Relaxed structures from a DFT study of these cases:
- an O vacancy with added 2 H near the interface of SiO2 on the polar faces of GaN
- an O vacancy near the interface of SiO2 on the polar faces of GaN

They can include metastable forms and reference structures, such as a clean host or a free molecule. Learned potentials proposed many of the starting structures, and made any amorphous part.

A periodic cell (Ga79H8N75O72Si33, charge +1, net moment 1 μB), relaxed in HSE06:
267
Lattice="11.4786 0 0 -0.4415 11.4701 0 0.483 -0.349 25.1699" pbc="T T T"
N 8.471 7.225 0.52
N 2.318 8.869 0.45
N 4.61 11.138 0.619
N 9.398 4.203 0.712
N 3.24 5.752 0.725
N 0.134 6.499 0.732
N 5.425 8.035 0.701
N 6.263 4.899 0.755
N 10.724 9.585 0.839
N 1.905 0.479 0.862
N 10.328 1.208 0.92
N 7.214 1.944 0.913
N 1.026 3.487 0.861
N 7.735 10.375 0.864
N 4.129 2.74 0.977
Ga 4.088 9.372 1.223
Ga 8.03 5.451 1.268
Ga 1.898 7.082 1.268
Ga 10.27 7.756 1.259
Ga 7.213 8.569 1.333
Ga 1.044 10.108 1.325
Ga 6.773 0.134 1.399
Ga 3.735 0.902 1.36
Ga 8.994 2.452 1.445
Ga 2.781 4.013 1.438
Ga 11.139 4.757 1.371
Ga 5.015 6.223 1.373
Ga 0.579 1.722 1.506
Ga 5.898 3.205 1.533
Ga 9.47 10.909 1.504
N 4.11 9.337 3.227
N 3.697 0.907 3.342
N 11.165 4.74 3.331
N 8.081 5.511 3.262
N 5.008 6.274 3.316
N 1.918 7.066 3.252
N 10.27 7.796 3.252
N 7.21 8.555 3.29
N 1.039 10.088 3.291
N 6.773 0.139 3.364
N 0.601 1.695 3.428
N 8.973 2.454 3.4
N 5.893 3.206 3.449
N 2.787 3.994 3.374
N 9.437 10.864 3.43
Ga 3.236 5.79 3.937
Ga 0.14 6.541 3.896
Ga 8.527 7.274 3.933
Ga 5.432 8.067 3.916
Ga 2.367 8.834 3.927
Ga 1.93 0.395 3.966
Ga 10.309 1.188 4.029
Ga 7.217 1.919 4.019
Ga 4.107 2.696 3.997
Ga 1.02 3.49 3.997
Ga 9.394 4.254 3.968
Ga 6.338 5.014 3.976
Ga 10.76 9.559 3.95
Ga 7.658 10.333 3.978
Ga 4.563 11.096 3.96
N 1.918 0.398 5.924
N 1.022 3.475 5.933
N 9.394 4.247 5.926
N 6.334 5.014 5.928
N 3.253 5.781 5.884
N 0.149 6.538 5.873
N 8.531 7.282 5.902
N 5.448 8.064 5.894
N 2.373 8.843 5.894
N 10.767 9.575 5.913
N 7.665 10.337 5.947
N 4.57 11.102 5.931
N 10.314 1.175 5.981
N 7.212 1.929 5.965
N 4.11 2.703 5.95
Ga 3.675 0.907 6.547
Ga 5.889 3.229 6.547
Ga 2.784 4.01 6.529
Ga 11.171 4.749 6.517
Ga 5.009 6.281 6.549
Ga 1.929 7.05 6.489
Ga 10.294 7.802 6.524
Ga 7.213 8.55 6.549
Ga 6.777 0.144 6.56
Ga 0.618 1.686 6.57
Ga 8.98 2.456 6.56
Ga 8.082 5.514 6.59
Ga 4.134 9.322 6.561
Ga 1.041 10.097 6.564
Ga 9.445 10.843 6.558
N 1.952 7.054 8.421
N 6.785 0.152 8.535
N 3.673 0.909 8.505
N 0.637 1.685 8.533
N 8.982 2.441 8.511
N 5.889 3.233 8.503
N 2.772 4.026 8.464
N 11.162 4.735 8.46
N 5.022 6.275 8.515
N 10.286 7.808 8.486
N 7.225 8.55 8.522
N 1.042 10.106 8.547
N 9.466 10.836 8.538
N 8.069 5.506 8.568
N 4.151 9.321 8.553
Ga 4.085 2.738 9.038
Ga 0.185 6.53 8.988
Ga 10.339 1.188 9.102
Ga 7.209 1.965 9.122
Ga 1.026 3.496 9.137
Ga 9.415 4.222 9.138
Ga 3.247 5.785 9.147
Ga 2.349 8.801 9.119
Ga 7.684 10.334 9.105
Ga 4.562 11.138 9.105
Ga 1.934 0.414 9.232
Ga 6.293 4.994 9.224
Ga 8.544 7.284 9.182
Ga 5.484 8.02 9.172
Ga 10.785 9.543 9.176
N 4.033 2.766 10.924
N 0.237 6.555 10.857
N 10.349 1.169 11.043
N 7.181 1.959 11.094
N 0.982 3.538 11.095
N 9.401 4.185 11.098
N 3.269 5.804 11.069
N 2.383 8.81 11.077
N 7.721 10.351 11.076
N 4.568 11.139 11.137
N 6.245 4.964 11.246
N 8.534 7.275 11.177
N 5.502 8.044 11.196
N 1.98 0.416 11.258
N 10.806 9.498 11.257
Ga 4.138 9.318 11.421
Ga 9.511 10.861 11.525
Ga 6.808 0.15 11.573
Ga 11.158 4.864 11.585
Ga 3.763 1.065 11.723
Ga 8.988 2.397 11.703
Ga 5.747 3.133 11.694
Ga 2.764 4.041 11.739
Ga 10.372 7.601 11.672
Ga 8.048 5.442 11.754
Ga 1.917 7.007 11.762
Ga 7.265 8.595 11.825
Ga 0.608 1.76 11.858
Ga 1.131 10.064 11.886
Ga 4.932 6.272 11.953
O 10.644 6.039 13.055
O 4.898 2.04 13.193
H 2.795 3.974 13.269
H 1.7 6.927 13.275
H 10.648 -0.026 13.443
O 6.9 0.098 13.474
O 8.84 1.764 13.466
O 8.188 5.312 13.546
H 7.426 0.927 13.649
O 7.275 9.037 13.614
O 1.359 9.762 13.66
O 4.774 6.427 13.777
Si 9.613 5.555 14.229
Si 9.767 0.802 14.375
Si 7.049 10.334 14.501
Si 4.908 2.451 14.789
O 6.036 3.631 14.863
O 10.104 4.175 14.898
O 3.129 8.114 14.907
Si 2.29 9.496 14.936
O 3.411 10.691 14.955
O 8.405 11.085 15.005
Si 3.9 6.7 15.11
O 3.467 2.941 15.299
O 2.789 5.51 15.301
O 9.627 6.775 15.292
O 10.626 1.63 15.436
O 5.918 10.228 15.624
O 5.369 1.201 15.703
O 0.952 3.527 15.679
Si 10.881 3.184 15.906
Si 2.462 4.053 15.919
O 7.354 5.824 16.02
Si 4.592 11.109 15.982
Si 6.744 4.309 16.161
O 1.449 9.551 16.295
Si 8.506 6.914 16.438
O 4.755 6.79 16.528
O 8.163 8.5 16.617
O 7.857 3.27 16.688
O 10.44 9.882 16.877
O 5.583 4.444 17.279
O 10.303 3.306 17.425
O 2.607 4.125 17.499
Si 0.437 9.591 17.526
Si 8.963 9.626 17.5
O 4.16 10.83 17.497
O 8.009 10.917 17.695
Si 5.235 5.933 17.846
O 9.086 6.462 17.87
Si 8.78 3.173 18.028
O 0.476 8.169 18.313
O 0.869 10.799 18.528
O 6.576 6.41 18.672
O 8.534 1.785 18.794
Si 2.714 4.861 18.916
O 4.034 5.81 18.91
Si 4.822 -0.174 19.04
Si 7.953 0.293 19.002
O 9.312 9.171 19.013
O 8.331 4.34 19.063
Si 8.105 5.949 19.061
O 6.366 0.269 19.151
O 1.424 5.797 19.183
O 3.944 1.162 19.288
Si 0.955 7.29 19.593
O 2.853 3.646 19.948
O 3.978 10.043 20.001
Si 1.154 -0.152 20.067
O 2.239 8.027 20.233
O 1.611 1.382 20.306
Si 3.083 2.096 20.305
O 8.107 11.067 20.34
Si 9.385 10.086 20.36
O 8.575 6.59 20.454
O 10.65 11.08 20.466
O 11.199 7.123 20.645
Si 2.832 9.356 20.939
O 1.632 10.432 21.046
Si 9.739 7.347 21.295
O 9.437 8.931 21.468
O 3.935 2.194 21.671
O 5.358 0.063 22.343
O 3.234 8.921 22.453
Si 4.827 1.496 22.807
O 9.64 6.756 22.82
O 5.727 8.98 23.425
O 4.949 4.52 23.498
O 1.138 7.657 23.535
O 9.805 2.247 23.629
O 6.035 2.268 23.568
O 11.071 4.616 23.553
O 2.351 5.055 23.573
O 8.379 4.426 23.653
O 6.978 6.582 23.669
O 7.802 -0.234 23.828
O 1.135 1.188 23.752
O 4.279 6.941 23.825
Si 2.311 8.704 23.79
Ga 5.616 10.723 23.785
O 9.92 10.662 23.847
Ga 0.787 5.905 23.94
O 8.323 8.649 23.851
O 1.682 10.209 23.886
O 3.71 1.051 23.962
Ga 6.617 4.022 23.968
Si 8.531 7.064 23.953
Ga 10.868 0.903 24.113
Si 9.809 3.784 24.057
Si 3.797 5.405 24.097
Si 5.745 7.58 24.101
Si 2.331 0.287 24.274
Si 8.457 10.181 24.265
H 1.518 3.082 25.01
H 11.151 9.359 24.994
H 7.672 1.558 25.059
H 4.697 2.405 25.132

A periodic cell (Ga79H8N75O72Si33), relaxed in HSE06:
267
Lattice="11.4786 0 0 -0.4415 11.4701 0 0.483 -0.349 25.1699" pbc="T T T"
N 2.316 8.873 0.447
N 8.471 7.23 0.521
N 4.611 11.142 0.618
N 9.397 4.208 0.711
N 3.239 5.758 0.726
N 0.132 6.503 0.734
N 5.425 8.04 0.701
N 6.263 4.904 0.752
N 10.725 9.59 0.837
N 1.906 0.484 0.86
N 10.329 1.212 0.916
N 7.215 1.95 0.908
N 1.026 3.493 0.861
N 7.736 10.38 0.86
N 4.129 2.746 0.973
Ga 4.087 9.377 1.226
Ga 8.029 5.456 1.273
Ga 1.896 7.087 1.273
Ga 10.27 7.762 1.266
Ga 7.214 8.574 1.337
Ga 1.044 10.113 1.328
Ga 6.774 0.14 1.401
Ga 3.735 0.908 1.362
Ga 8.994 2.457 1.447
Ga 2.781 4.019 1.442
Ga 11.137 4.762 1.376
Ga 5.015 6.228 1.376
Ga 0.579 1.727 1.507
Ga 5.898 3.211 1.533
Ga 9.471 10.914 1.505
N 4.112 9.344 3.224
N 3.7 0.915 3.338
N 11.166 4.748 3.331
N 8.083 5.519 3.262
N 5.011 6.282 3.315
N 1.919 7.074 3.252
N 10.271 7.804 3.253
N 7.213 8.562 3.288
N 1.04 10.095 3.288
N 6.777 0.146 3.359
N 0.603 1.703 3.425
N 8.976 2.462 3.396
N 5.896 3.215 3.444
N 2.789 4.003 3.373
N 9.44 10.872 3.426
Ga 3.239 5.799 3.944
Ga 0.141 6.55 3.905
Ga 8.529 7.284 3.943
Ga 5.436 8.076 3.924
Ga 2.369 8.843 3.933
Ga 1.932 0.403 3.97
Ga 10.311 1.195 4.035
Ga 7.22 1.927 4.022
Ga 4.11 2.704 4
Ga 1.021 3.498 4.002
Ga 9.395 4.261 3.975
Ga 6.34 5.022 3.983
Ga 10.762 9.569 3.959
Ga 7.662 10.34 3.983
Ga 4.567 11.104 3.963
N 1.92 0.406 5.92
N 4.115 2.716 5.944
N 1.026 3.486 5.93
N 9.397 4.257 5.927
N 6.337 5.025 5.928
N 3.259 5.795 5.886
N 0.153 6.551 5.874
N 8.534 7.295 5.906
N 5.456 8.075 5.894
N 2.377 8.855 5.893
N 10.771 9.586 5.913
N 7.672 10.345 5.94
N 4.576 11.112 5.924
N 10.317 1.185 5.978
N 7.217 1.939 5.959
Ga 3.679 0.918 6.546
Ga 2.789 4.021 6.534
Ga 11.175 4.761 6.524
Ga 1.933 7.064 6.499
Ga 10.298 7.817 6.538
Ga 6.786 0.151 6.565
Ga 0.621 1.695 6.577
Ga 8.983 2.463 6.572
Ga 5.895 3.238 6.554
Ga 8.085 5.527 6.599
Ga 5.016 6.295 6.562
Ga 7.218 8.567 6.569
Ga 4.141 9.332 6.567
Ga 1.044 10.107 6.577
Ga 9.447 10.853 6.573
N 1.959 7.071 8.426
N 6.799 0.158 8.517
N 3.677 0.926 8.488
N 0.643 1.696 8.528
N 8.985 2.449 8.513
N 5.897 3.245 8.5
N 2.776 4.041 8.46
N 11.169 4.752 8.459
N 5.033 6.293 8.522
N 10.291 7.826 8.493
N 7.233 8.572 8.535
N 4.162 9.332 8.541
N 9.469 10.849 8.535
N 8.073 5.521 8.567
N 1.048 10.116 8.551
Ga 4.092 2.751 9.038
Ga 0.189 6.549 8.997
Ga 10.347 1.192 9.119
Ga 7.207 1.959 9.137
Ga 1.03 3.507 9.14
Ga 9.419 4.234 9.138
Ga 2.367 8.82 9.134
Ga 4.576 11.157 9.101
Ga 1.945 0.426 9.235
Ga 6.299 5.003 9.237
Ga 3.255 5.799 9.151
Ga 8.547 7.3 9.2
Ga 5.494 8.042 9.197
Ga 10.783 9.567 9.205
Ga 7.695 10.358 9.158
N 4.038 2.785 10.919
N 0.246 6.573 10.864
N 10.373 1.188 11.042
N 7.175 1.961 11.089
N 0.987 3.543 11.085
N 9.409 4.203 11.083
N 3.275 5.815 11.068
N 2.415 8.829 11.088
N 7.746 10.377 11.11
N 4.57 11.176 11.065
N 1.985 0.43 11.244
N 8.544 7.284 11.183
N 5.515 8.068 11.22
N 6.251 4.975 11.253
N 10.813 9.519 11.259
Ga 4.173 9.374 11.448
Ga 11.166 4.874 11.58
Ga 9.521 10.896 11.638
Ga 6.809 0.17 11.705
Ga 3.78 1.069 11.701
Ga 8.983 2.409 11.681
Ga 5.758 3.132 11.703
Ga 2.768 4.049 11.735
Ga 10.378 7.623 11.675
Ga 0.616 1.764 11.832
Ga 8.059 5.453 11.761
Ga 1.933 7.027 11.763
Ga 7.289 8.622 11.882
Ga 1.141 10.074 11.882
Ga 4.938 6.29 11.958
O 10.659 6.02 13.065
O 4.883 2.019 13.173
H 2.782 3.966 13.264
H 1.709 6.916 13.271
H 10.401 -0.115 13.399
H 0.569 1.8 13.379
O 8.819 1.85 13.416
O 6.084 11.161 13.402
O 8.207 5.272 13.548
O 7.412 8.906 13.689
O 1.337 9.713 13.652
O 4.733 6.396 13.783
Si 9.63 5.52 14.233
Si 9.553 0.819 14.366
Si 6.909 10.253 14.432
Si 4.92 2.369 14.781
O 6.027 3.572 14.869
O 10.134 4.151 14.914
Si 2.257 9.445 14.938
O 3.062 8.041 14.953
O 3.38 10.625 14.964
O 8.202 11.121 14.98
Si 3.854 6.636 15.118
O 3.476 2.865 15.303
O 2.756 5.425 15.299
O 9.623 6.73 15.309
O 10.496 1.563 15.435
O 5.37 1.117 15.691
O 0.946 3.383 15.696
O 5.882 10.076 15.678
Si 10.854 3.099 15.899
Si 2.447 3.957 15.911
O 7.333 5.771 16.023
Si 4.593 11.02 15.965
Si 6.733 4.251 16.16
O 1.398 9.523 16.288
Si 8.487 6.861 16.438
O 4.718 6.712 16.534
O 8.132 8.435 16.646
O 7.855 3.226 16.694
O 10.394 9.845 16.873
O 5.579 4.378 17.291
O 10.296 3.24 17.431
O 2.589 4.061 17.495
Si 0.391 9.564 17.517
Si 8.919 9.58 17.496
O 4.125 10.793 17.49
O 7.969 10.87 17.702
Si 5.218 5.865 17.848
O 9.068 6.399 17.872
Si 8.773 3.12 18.032
O 0.448 8.148 18.318
O 0.821 10.775 18.522
O 6.556 6.346 18.684
O 8.514 1.737 18.805
Si 2.686 4.812 18.901
O 4.018 5.742 18.916
Si 4.788 -0.204 19.021
Si 7.917 0.25 19.001
O 9.287 9.135 19.013
O 8.327 4.284 19.078
Si 8.091 5.892 19.062
O 6.33 0.241 19.157
O 1.403 5.765 19.155
O 3.91 1.133 19.28
Si 0.938 7.254 19.581
O 2.796 3.607 19.952
O 3.941 10.022 20
Si 1.115 -0.192 20.064
O 2.228 7.976 20.229
O 1.589 1.333 20.328
Si 3.055 2.061 20.303
O 8.065 11.02 20.344
Si 9.353 10.052 20.354
O 8.563 6.543 20.455
O 10.61 11.058 20.468
O 11.187 7.083 20.643
Si 2.803 9.318 20.927
O 1.579 10.367 21.035
Si 9.724 7.312 21.286
O 9.421 8.896 21.462
O 3.924 2.176 21.659
O 5.352 0.055 22.346
O 3.218 8.9 22.444
Si 4.824 1.493 22.798
O 9.631 6.742 22.821
O 5.722 8.981 23.426
O 4.941 4.515 23.503
O 1.121 7.666 23.545
O 9.807 2.249 23.627
O 6.035 2.27 23.55
O 8.375 4.419 23.65
O 11.07 4.616 23.553
O 2.346 5.066 23.574
O 6.977 6.584 23.671
O 7.801 -0.233 23.824
O 1.135 1.191 23.751
O 4.281 6.94 23.825
Si 2.303 8.706 23.789
O 8.324 8.652 23.849
Ga 5.614 10.724 23.789
O 9.92 10.664 23.841
Ga 0.78 5.911 23.945
O 1.689 10.217 23.879
O 3.71 1.059 23.96
Ga 6.613 4.022 23.967
Si 8.53 7.067 23.955
Ga 10.869 0.905 24.113
Si 9.807 3.786 24.058
Si 3.794 5.408 24.101
Si 5.744 7.583 24.104
Si 2.333 0.293 24.274
Si 8.457 10.184 24.263
H 1.516 3.089 25.01
H 11.151 9.36 24.992
H 7.674 1.563 25.054
H 4.691 2.412 25.129

A periodic cell (Ga79H8N75O72Si33, charge -1, net moment 1 μB), relaxed in HSE06:
267
Lattice="11.4786 0 0 -0.4415 11.4701 0 0.483 -0.349 25.1699" pbc="T T T"
N 2.312 8.871 0.438
N 8.468 7.228 0.513
N 4.607 11.14 0.609
N 9.393 4.205 0.701
N 6.261 4.901 0.742
N 3.236 5.754 0.715
N 0.128 6.5 0.725
N 5.423 8.038 0.691
N 10.721 9.587 0.828
N 7.732 10.378 0.85
N 1.902 0.482 0.851
N 10.325 1.21 0.908
N 7.212 1.947 0.899
N 1.023 3.49 0.853
N 4.127 2.743 0.963
Ga 4.084 9.373 1.224
Ga 8.026 5.454 1.273
Ga 1.893 7.083 1.27
Ga 10.267 7.76 1.265
Ga 7.211 8.572 1.334
Ga 1.039 10.111 1.326
Ga 6.772 0.138 1.398
Ga 3.732 0.906 1.36
Ga 8.991 2.455 1.446
Ga 2.779 4.015 1.438
Ga 11.134 4.759 1.374
Ga 5.012 6.224 1.371
Ga 0.576 1.725 1.506
Ga 5.896 3.207 1.529
Ga 9.467 10.911 1.502
N 1.916 7.069 3.241
N 10.268 7.8 3.245
N 4.109 9.34 3.212
N 6.774 0.143 3.349
N 3.696 0.911 3.327
N 11.162 4.745 3.324
N 8.079 5.516 3.255
N 5.008 6.277 3.304
N 7.211 8.559 3.278
N 1.037 10.092 3.278
N 0.6 1.699 3.418
N 8.973 2.459 3.389
N 5.893 3.211 3.436
N 2.786 3.999 3.364
N 9.436 10.868 3.418
Ga 3.236 5.795 3.944
Ga 0.138 6.547 3.907
Ga 8.525 7.281 3.944
Ga 5.433 8.071 3.921
Ga 2.366 8.838 3.93
Ga 1.93 0.399 3.971
Ga 10.308 1.191 4.036
Ga 7.216 1.923 4.023
Ga 4.107 2.7 4.002
Ga 1.019 3.494 4.002
Ga 9.392 4.258 3.977
Ga 6.336 5.019 3.985
Ga 10.759 9.565 3.959
Ga 7.658 10.336 3.985
Ga 4.563 11.101 3.961
N 1.919 0.402 5.912
N 4.113 2.71 5.938
N 1.023 3.481 5.924
N 9.393 4.253 5.922
N 6.333 5.022 5.923
N 3.256 5.789 5.877
N 0.15 6.547 5.867
N 8.53 7.29 5.899
N 5.454 8.069 5.877
N 2.373 8.849 5.876
N 10.768 9.581 5.905
N 7.667 10.341 5.932
N 4.573 11.108 5.907
N 10.314 1.18 5.971
N 7.213 1.935 5.953
Ga 2.787 4.016 6.537
Ga 11.172 4.757 6.527
Ga 1.933 7.061 6.503
Ga 10.294 7.812 6.542
Ga 6.778 0.145 6.572
Ga 3.68 0.908 6.554
Ga 0.619 1.689 6.579
Ga 8.979 2.458 6.575
Ga 5.891 3.235 6.559
Ga 8.081 5.523 6.604
Ga 5.013 6.295 6.571
Ga 7.209 8.561 6.576
Ga 4.139 9.327 6.565
Ga 1.045 10.1 6.58
Ga 9.443 10.847 6.575
N 1.958 7.067 8.419
N 6.792 0.151 8.51
N 3.679 0.913 8.485
N 0.639 1.691 8.522
N 8.982 2.445 8.509
N 5.893 3.242 8.497
N 2.775 4.032 8.457
N 11.167 4.748 8.455
N 5.028 6.294 8.518
N 10.287 7.821 8.489
N 7.222 8.566 8.527
N 4.16 9.324 8.504
N 1.05 10.109 8.538
N 9.469 10.843 8.528
N 8.07 5.517 8.563
Ga 4.09 2.737 9.042
Ga 0.192 6.549 8.999
Ga 10.343 1.186 9.12
Ga 7.201 1.951 9.14
Ga 1.029 3.501 9.141
Ga 9.415 4.23 9.143
Ga 4.568 11.116 9.139
Ga 1.945 0.415 9.233
Ga 6.29 5.005 9.244
Ga 3.254 5.796 9.153
Ga 8.535 7.3 9.203
Ga 5.467 8.058 9.24
Ga 2.392 8.821 9.158
Ga 10.79 9.563 9.204
Ga 7.687 10.35 9.15
N 4.033 2.776 10.92
N 0.24 6.561 10.864
N 10.37 1.18 11.04
N 7.182 1.962 11.084
N 0.984 3.533 11.081
N 9.409 4.198 11.084
N 3.273 5.803 11.066
N 2.411 8.818 11.063
N 7.74 10.37 11.094
N 4.574 11.158 11.062
N 1.979 0.423 11.234
N 8.546 7.278 11.185
N 5.516 8.053 11.199
N 6.25 4.965 11.254
N 10.811 9.518 11.25
Ga 11.167 4.867 11.582
Ga 9.511 10.884 11.625
Ga 6.788 0.159 11.677
Ga 3.793 1.037 11.674
Ga 8.981 2.402 11.685
Ga 5.756 3.122 11.703
Ga 2.767 4.044 11.735
Ga 1.941 7.046 11.749
Ga 10.379 7.627 11.657
Ga 0.62 1.751 11.826
Ga 8.056 5.449 11.76
Ga 4.941 6.312 11.944
Ga 7.258 8.615 11.863
Ga 4.15 9.364 11.861
Ga 1.165 10.049 11.867
O 10.675 5.996 13.077
O 4.886 2.043 13.178
H 2.753 3.959 13.265
H 1.715 6.902 13.258
O 6.641 -0.145 13.428
H 10.41 -0.108 13.399
H 0.567 1.802 13.374
O 8.879 1.892 13.439
O 8.212 5.272 13.552
O 7.413 8.964 13.663
O 1.311 9.718 13.659
O 4.73 6.38 13.785
Si 9.635 5.519 14.236
Si 9.585 0.827 14.373
Si 6.935 10.312 14.417
Si 4.926 2.381 14.779
O 6.037 3.58 14.885
Si 2.256 9.451 14.925
O 10.123 4.165 14.96
O 3.059 8.046 14.989
O 3.349 10.655 15.009
O 8.248 11.128 15.017
Si 3.856 6.644 15.112
O 3.483 2.881 15.307
O 2.753 5.44 15.312
O 9.62 6.743 15.302
O 10.522 1.566 15.459
O 5.887 10.109 15.645
O 5.361 1.137 15.709
O 0.95 3.399 15.711
Si 10.861 3.103 15.916
Si 2.453 3.968 15.91
O 7.341 5.771 16.037
Si 4.595 11.035 15.963
Si 6.743 4.25 16.173
O 1.381 9.514 16.278
Si 8.492 6.867 16.436
O 4.728 6.709 16.534
O 7.863 3.225 16.713
O 8.127 8.439 16.653
O 10.384 9.863 16.891
O 5.595 4.379 17.312
O 10.309 3.238 17.456
O 2.603 4.063 17.498
Si 0.39 9.57 17.509
Si 8.907 9.59 17.499
O 4.17 10.79 17.503
O 7.95 10.874 17.724
Si 5.227 5.871 17.847
O 9.077 6.407 17.872
Si 8.784 3.124 18.047
O 0.439 8.159 18.326
O 0.834 10.78 18.515
O 6.562 6.356 18.69
O 8.524 1.744 18.83
Si 2.696 4.82 18.898
O 4.027 5.749 18.922
Si 4.8 -0.196 19.027
Si 7.919 0.261 19.024
O 9.27 9.135 19.017
O 8.338 4.294 19.089
Si 8.098 5.901 19.06
O 6.333 0.266 19.202
O 1.412 5.774 19.151
O 3.907 1.135 19.273
Si 0.941 7.261 19.577
O 2.798 3.616 19.954
O 3.947 10.03 20.007
Si 1.121 -0.187 20.053
O 2.23 7.986 20.227
O 1.589 1.341 20.321
Si 3.056 2.067 20.294
Si 9.358 10.054 20.354
O 8.073 11.026 20.363
O 8.569 6.553 20.455
O 10.615 11.06 20.453
O 11.196 7.077 20.646
Si 2.805 9.326 20.926
O 1.582 10.377 21.032
Si 9.733 7.315 21.285
O 9.444 8.9 21.464
O 3.927 2.175 21.649
O 5.346 0.051 22.346
O 3.216 8.904 22.444
Si 4.82 1.49 22.793
O 9.635 6.742 22.82
O 5.724 8.978 23.414
O 6.031 2.268 23.543
O 4.939 4.514 23.492
O 11.067 4.613 23.543
O 1.119 7.663 23.535
O 9.807 2.248 23.616
O 8.371 4.413 23.636
O 2.345 5.068 23.561
O 1.13 1.189 23.739
O 6.978 6.583 23.662
O 7.798 -0.237 23.81
O 4.282 6.937 23.814
Si 2.298 8.706 23.787
O 8.324 8.652 23.837
Ga 5.611 10.72 23.788
O 9.916 10.665 23.83
Ga 0.776 5.908 23.94
O 1.681 10.216 23.87
O 3.7 1.062 23.95
Ga 6.61 4.019 23.964
Si 8.529 7.067 23.95
Ga 10.866 0.904 24.11
Si 9.804 3.783 24.051
Si 3.792 5.407 24.093
Si 5.744 7.581 24.096
Si 2.326 0.292 24.267
Si 8.454 10.183 24.255
H 7.673 1.56 25.046
H 1.512 3.086 25.002
H 11.148 9.357 24.984
H 4.692 2.408 25.119
